r²SCAN (VASP) run on BP (F-43m), Sn on P's site at the coherent twin boundary on (111), a rotation twin, charge -1 (remark: not checked against measurements; uncertain by about 0.005 eV from the potential step across the fault) finished: segregation energy (on the site nearest the fault plane, negative if bound, from the side of the polar fault on which the guest's energy is lower) = -0.164 eV
binary-encounter-Bethe (BEB) theory on G0W0 levels//ωB97X-D3(BJ) run on gaseous Zr(MeCp)Me(OMe), name: methoxo(methyl)(methylcyclopentadienyl)zirconium (remark: not checked against measurements) finished: total electron-impact ionization cross section at 8 eV = 0.513 Å², total electron-impact ionization cross section at 10 eV = 1.54 Å², total electron-impact ionization cross section at 12 eV = 3.17 Å², total electron-impact ionization cross section at 15 eV = 6.42 Å², total electron-impact ionization cross section at 20 eV = 12.7 Å², total electron-impact ionization cross section at 30 eV = 21.4 Å²
DD-PBE0 on HSE06 geometries run on baddeleyite-type HfO2, In_Hf–Zr_Hf complex, charge +1, spin 1, about C1 symmetry, nucleus: Zr with 7 O at 2.04 to 2.22 Å, part of the defect, 2.15 Å from the atom with the most spin (remark: the sign means little, as η is near 1) finished: quadrupole coupling eQVzz/h of ⁹¹Zr = -8.07 MHz
r2SCAN run on amorphous Ga2O3, O atom (bonded to 3 Ga; 2.48 Å from the defect) at an O vacancy (charge +2; the missing O was bonded to 4 Ga; nearest metals Ga at 2.1 Å, Ga at 2.1 Å, Ga at 2.3 Å, Ga at 2.4 Å and Ga at 3.1 Å) (remark: such values missed their lab check; a learned potential made the glass) finished: quadrupole coupling C_Q of ¹⁷O = 6.90 MHz, field-gradient asymmetry η = 0.16